Simulation summary

crystal  space group  functional  unit-cell edge length a [Å]  unit cell dimension c [Å]  calculated density [g/cm³]  average nearest-neighbour interatomic distance [Å]  shortest bond length from Cd to its first coordination sphere [Å]  longest Cd–neighbour distance in the first coordination sphere [Å]
magnesium cadmium tin phosphide MgCdSn₂P₄  I4̄  GGA-PBEsol  5.890  11.50  4.145  2.524  2.557  2.557